Simulation summary

Compound	Space group	Functional	DOS within ~0.4 eV of EF [states/eV per atom]
InZnScY	P42/mmc	r2SCAN+SOC	0.628